| Crystal | Case | Theory | Remark | Result |
|---|---|---|---|---|
| near-interfacial oxygen vacancy in the HfSiO$_4$/Si(001) system | 2.9 Å into the amorphous HfSiO4 from interface 2, the lower (001) face of Si against HfSiO4, at a site bonded to 3 Hf | DFT (r2SCAN) | one site in one model; includes a wider rearrangement of the stack; the carrier is trapped on other atoms nearby; not converged with the cell's size; a lower structure may be missing; the same calculation in HSE06 missed its lab check | effective correlation energy U_eff at charge state +1 -1.11 eV |
| V_O defect in the vicinity of the interface between Al$_2$O$_3$ and the Ga-terminated (001) surface of GaAs | 5.9 Å into the amorphous Al2O3 from interface 2, the lower cation-terminated (001) face of GaAs against Al2O3, at a site bonded to 3 Al | HISS | one site in one model; includes a wider rearrangement of the stack; a lower structure may be missing; the same calculation in HSE06 missed its lab check | effective correlation energy U_eff at charge state +1 -1.38 eV |
| near-interfacial germanium vacancy in a SiO$_2$/Si$_{0.75}$Ge$_{0.25}$ heterostructure ((001) orientation, Si$_{0.75}$Ge$_{0.25}$ strained to match Si) | 4.7 Å into the Si0.75Ge0.25 from interface 2, at a site bonded to 1 Ge + 3 Si | HISS | one site in one model; a nearby site is lower; a lower state of another sort isn't counted; the defect moves or rebonds away from this site; not converged with the cell's size; the same calculation in HSE06 missed its lab check | effective correlation energy U_eff at charge state 0 0.19 eV; effective correlation energy U_eff at charge state -1 0.77 eV |
| a Si vacancy near the interface of HfO2 on Si(001) | 0.3 Å into the Si from interface 2, the lower (001) face of Si against HfO2, at a site bonded to 2 O + 2 Si | HISS | one site in one model; the defect moves or rebonds away from this site; includes a wider rearrangement of the stack; the same calculation in HSE06 missed its lab check | effective correlation energy U_eff at charge state +1 -2.30 eV; effective correlation energy U_eff at charge state 0 2.44 eV |